DFT-LDA run on Zr6C3O2 (C2/m, no. 12), neutral vacant Zr site (site 2 of 2), pure-element reservoirs, 33-atom supercell (remark: doubtful: it includes the strain energy of another functional's geometry) finished: defect formation energy = 4.68 eV
DFT (PBEsol) run on NiAgF2 (R-3m, no. 166) (remark: doubtful) finished: density of states within about 0.2 eV of the Fermi level = 0.384 states/eV per atom, spin polarisation near the Fermi level = -81.34 %
LAK run on Hf4Pt4AlInSb2 (I-4) (remark: doubtful: it includes the strain energy of another functional's geometry) finished: energy of mixing from Hf2Pt2InSb and Hf2Pt2AlSb in the I-42d structure = 0.094 meV/atom
DFT (r2SCAN) run on VSnO4 (I4_1md, no. 109) finished: lattice constant a = 6.513 Å, lattice constant c = 6.196 Å, density = 5.904 g/cm³, mean distance to the nearest neighbour = 1.940 Å, shortest distance between two atoms = 1.915 Å
DFT (r2SCAN) run on cubic scandium(III) oxide, substitutional Lu impurity at the Sc site (site 1 of 2), substituted fraction x = 1/16 finished: substitution energy = 0.18 eV
rVV10 run on Ga4B2As3Sb3 (P3m1, no. 156) finished: computed gap between filled and empty levels = 0.000 eV
hybrid DFT (HSE06) run on β-barium hexafluorozirconate finished: energy of formation = -4.05 eV/atom
GW (G₀W₀@r2SCAN) run on ordered In0.25Al0.75P0.5As0.5 (P3m1, no. 156) finished: computed widest gap near the Fermi level = 2.152 eV, computed gap between filled and empty levels = 2.152 eV
DFT (r2SCAN) run on V11Cr (010) surface (Cmmm, no. 65), 12.5-Å-thick slab finished: work function = 4.88 eV
DFT-LDA run on Ge3O4 (010) surface (Pbam, no. 55), 12.5-Å-thick slab finished: electron affinity = 4.13 eV
DFT-LDA run on InSb2S4F, 2D sheet finished: electron affinity = 4.48 eV
hybrid DFT (HSE06) run on Ba3InS4Cl (I4/mcm), neutral O interstitial, 36-atom cell, from the pure elements finished: defect formation energy = -0.72 eV
DFT (PBEsol) run on V2MoAu (P4/nmm, no. 129) (remark: without LO-TO splitting) finished: top optical phonon = 296 cm-1
vdW-DF-C09 run on IrNiO4, (010) thin film, film thickness ca. 12 Å, Miller indices {110} referred to the underlying tetragonal lattice finished: density of states within about 0.2 eV of the Fermi level = 0.673 states/eV per atom, spin polarisation near the Fermi level = -8.86 %, largest spin moment on one atom = 0.867 μB
DFT-LDA run on Zr2N2O (110) surface (C2/m, no. 12), 11.7-Å-thick slab finished: electron affinity = 3.61 eV
r2SCAN+SOC run on FeTi2Si2 (C2/m, no. 12), substitutional Ga impurity at the Si site (next to 3 Fe, 1 Si and 5 Ti), substituted fraction x = 1/12 (remark: doubtful: the average over energy may be far from the value at the Fermi level itself, and can even change the other way) finished: density of states within about 0.4 eV of the Fermi level = 0.603 states/eV per atom